{"formula": "GeSb2S2Te2", "sg": "R3m", "case": "isolated sheet, 1L nanosheet", "xc": "rev-vdW-DF2", "remark": "doubtful", "average electron effective mass [m_e]": 0.14}
{"formula": "chromium antimonide (CrSb)", "case": "film with its surfaces parallel to the (10-10) planes, t ≈ 10 Å, outermost Sb atoms replaced with Ge", "xc": "PBEsol", "total magnetic moment per atom [μB/atom]": 1.44}
{"formula": "Hf3ZrS8", "sg": "P-3m1", "case": "neutral S vacancy (site 3 of 4), 36-atom cell", "xc": "rVV10", "theoretical max. energy gap near E_F [eV]": 0.851, "theoretical E_LUMO − E_HOMO [eV]": 0.000}
{"formula": "copper(II) selenide (CuSe)", "sg": "F-43m", "case": "(110) facet, 3.8 Å thick layer", "xc": "PET-MAD-S 1.6 (machine-learned potential)", "γ_surf [J/m^2]": 0.46}
{"formula": "Al5Sb2As3", "sg": "Cm", "xc": "PBEsol", "average electron effective mass [m_e]": 0.33}
{"formula": "Zr3CN", "sg": "R3c", "xc": "PBEsol", "lattice parameter a [Å]": 5.657, "lattice constant c [Å]": 15.80}
{"formula": "Bi4S4Br3Cl", "sg": "Pm", "xc": "PET-MAD-S 1.6+D3(BJ) (machine-learned potential)", "average volume per atom [Å^3/atom]": 27.1}
{"formula": "fcc nickel (001) surface", "case": "3.5 Å thick layer", "xc": "PBE", "total magnetic moment per atom [μB/atom]": 0.72}
{"formula": "Co2NiSi6", "sg": "P-3m1", "case": "(11-20) surface, 5.7 Å film", "xc": "PBE", "mean NN distance [Å]": 2.309, "extent of the slab's atomic coordinates along the surface normal [Å]": 3.890, "smallest interatomic separation [Å]": 2.290}
{"formula": "RbKAl2F8", "sg": "Cmmm", "case": "neutral point defect v_F (site 1 of 3), 24 atoms/cell", "xc": "PBEsol", "average displacement of first-nearest-neighbor atoms away from the defect site [Å]": -0.013, "displacement d_max of the most displaced host atom [Å]": 0.105}
{"formula": "ordered CuIn0.5Al1.5 (110) surface", "sg": "Fmm2", "case": "4.3 Å thick layer", "xc": "WC", "work function φ [eV]": 4.31}
{"formula": "NiAs-type chromium monotelluride (10-10) surface", "case": "3.5 Å thick layer", "xc": "MACE-MPA-0 (machine-learned potential)", "γ_surf [J/m^2]": 0.39}
{"formula": "fluorite-type CoSi2", "sg": "Fm-3m", "measured": "formation enthalpy -24.6 kcal/mol (298 K)", "xc": "LDA", "enthalpy of formation [eV/atom]": -0.61}
{"formula": "MgIr2Si", "sg": "Fm-3m", "xc": "r2SCAN", "density of electronic states g(E) within roughly 0.4 eV on either side of the Fermi level [states/eV per atom]": 0.384}
{"formula": "MoAl2", "sg": "Cmmm", "case": "point defect Ga_Al (site 2 of 3), 1 out of 36", "xc": "PBE", "substitution energy E_sub [eV]": 0.28}
{"formula": "C38-type manganese aluminum germanide", "measured": "ordered moment 1.7 μB (Cu2Sb type, for Mn, M(I) site)", "xc": "PBEsol", "density of electronic states g(E) within roughly 0.4 eV on either side of the Fermi level [states/eV per atom]": 0.501, "spin polarization around the Fermi energy [%]": -37.50, "largest local spin magnetic moment μ_spin [μ_B]": 1.743}
{"formula": "ZrTaC2", "sg": "Pmm2", "case": "neutral C vacancy (site 3 of 6), 24-atom cell", "xc": "PBEsol", "density of electronic states g(E) within roughly 0.4 eV on either side of the Fermi level [states/eV per atom]": 0.284}
{"formula": "monoclinic zinc tungstate", "case": "neutral point defect v_W, 24 atoms/cell", "xc": "PBEsol+U", "cell spin magnetic moment [μ_B]": 6, "largest local spin magnetic moment μ_spin [μ_B]": 1.044}
{"formula": "Mg3CdSnSiO8", "sg": "R3m", "xc": "SevenNet-0 (machine-learned potential)", "average volume per atom [Å^3/atom]": 11.4}
{"formula": "B3 beryllium telluride", "measured": "band gap 2.8 eV (indirect)", "xc": "PBEsol", "theoretical energy gap [eV]": 1.79}
{"formula": "gahnite (zinc aluminate)", "case": "point defect Ga_Zn, x_Ga = 25%", "xc": "PBEsol+D3", "remark": "doubtful", "cell spin magnetic moment [μ_B]": 0.205, "largest local spin magnetic moment μ_spin [μ_B]": 0.054}
{"formula": "PbZnPF (100) surface", "sg": "P4/nmm", "case": "7.9 Å thick layer", "xc": "SevenNet-l3i5 (machine-learned potential)", "γ_surf [J/m^2]": 0.30}
{"formula": "BiSbS3", "sg": "R3m", "case": "isolated sheet, 1L nanosheet", "xc": "LDA", "energy of cleavage [J/m^2]": 0.32}
{"formula": "Zn2AsI", "sg": "P3m1", "xc": "PBEsol", "remark": "doubtful: the gap is so narrow that the bands may be inverted", "hole eff. mass (directional harmonic avg.) [m_e]": 0.134}